DFT results

Compound  Symmetry  Case  Theory  Result
HfSi7C8  P3m1  -  SevenNet-l3i5 (machine-learned potential)  bulk modulus 192 GPa
GaNbCGe  R3m, No. 160  -  PBEsol  electronic density of states near the Fermi level (within about 0.2 eV) 0.564 states/eV per atom; Fermi velocity averaged over the Fermi surface 3.982 10⁵ m/s
YScIn₂N₄  P1̄, No. 2  -  SevenNet-l3i5 (machine-learned potential)  polycrystalline shear wave velocity 3.578 km/s; Debye temperature from elastic constants 503.1 K
ordered Ba₀.₅Ca₀.₅FCl  P4mm, No. 99  +1.6% uniaxial deformation along [001], cell otherwise fixed  HSE06@PBE  calculated smallest valence-to-conduction band gap at the same k-point 6.500 eV